Simulation summary

Crystal; Symmetry; System; Method; net magnetization [Bohr magnetons per atom]
Na2MnSnTe4; Cm; +3.6% shear strain between [010] and [100]; PBE; 0.4